DFT results

At the vdW-DF2 level, a (110)-oriented surface of Ca4Mg (P-421c) (5.0 Å thick film) shows a work function φ of 2.97 eV.

According to HSE06 hybrid DFT, a (100)-oriented film of NbMo2Al8 (roughly 14 angstroms thick, using the ordered phase's crystallographic axes, outermost aluminum atoms replaced by cobalt) has a net magnetic moment μ of 0.09 μB/atom.

At the MACE-MPA-0+D3(BJ) (machine-learned potential) level, CdGa2GeN4 (I-42m) shows a ΔHf of -0.33 eV per atom.

At the MACE-MPA-0 (machine-learned potential) level, Mo substituting for Nb (12-fold site) in Be2Nb3 (P4/mbm) (1 in 18) shows a ΔE_sub of -0.19 eV.

According to HSE06 hybrid DFT, the (110) surface of PtCu (Pmc21) (4.5 Å film) (remark: doubtful: it includes the strain energy of another functional's geometry) has a surface energy γ of 1.57 J/m2.

According to DFT-LDA, the (111) surface of Co (Fm-3m) (18.0 Å film) (remark: doubtful) has a magnetocrystalline anisotropy energy (positive for an easy axis) of 0.029 meV/atom and an E_MCA/A of the film (> 0 for easy axis) of 0.806 mJ/m².

According to PET-OMat-S (machine-learned potential), Y3Pt2Ga4 (C2/m) has a Hill-averaged shear modulus GH of 44.12 GPa, a Hill-averaged Young's modulus of 113.5 GPa, a polycrystalline Poisson's ratio ν (Hill average) of 0.287, a polycrystalline longitudinal sound velocity of 4.165 km s⁻¹, an aggregate shear-wave velocity VS of 2.278 km s⁻¹ and an elastic-constant Debye temperature TD of 277.2 K.

At the r2SCAN+SOC level, a cadmium-for-palladium substitution (Cd_Pd) in MgPd3Au3 (P63/m) (1 out of 12) shows an electronic density of states near the Fermi level (within about 0.4 eV) of 0.333 states/eV per atom.

According to DFT-LDA, a neutral tellurium antisite on the selenium site (Te_Se) (site 2 of 5) in a sheet of In5GaTeSe5 (36-atom supercell, referenced to the pure elements) (remark: doubtful: it includes the strain energy of another functional's geometry) has an E_f of 0.36 eV.

According to HSE06 hybrid DFT, InGaAl2N4 (Amm2) has a calculated largest gap near EF of 2.895 eV and a calculated energy gap between occupied and unoccupied states of 2.895 eV.

According to r2SCAN meta-GGA, Hf2Co3Ge (P63/mmc) has a volume per atom of 13.7 Å³/atom.

At the DFT (PBEsol) level, S substituting for Cl in AgBi2Se3Cl (P21/m) (1 in 4) shows a ΔE_sub of 1.62 eV.

According to r2SCAN-L, a magnesium-for-indium substitution (Mg_In) (site 1 of 4) in CaY2In9 (P4/mmm) (1 out of 18) has an electronic density of states near the Fermi level (within about 0.4 eV) of 0.434 states/eV per atom.

At the PBEsol+U level, a gold-for-nickel substitution (Au_Ni) in spinel Ni2GeO4 (1 out of 8) (remark: doubtful: the moment doesn't fit the electron count, so bands are partly filled on this k-mesh) shows a total magnetic moment per cell of 14.37 μB and a maximum site-projected spin moment of 1.738 μB.

At the r2SCAN meta-GGA level, a (001)-oriented surface of Pd6Au2Ag (C2/m) (7.9 Å thick film) shows a surface energy γ of 1.78 J/m2.

According to DFT (PBEsol), Cr2Ru4BeSn (P4/mmm) has an energy relative to the composition-weighted average of CrRu2Sn and CrRu2Be in their Fm-3m forms of 66.71 meV/atom.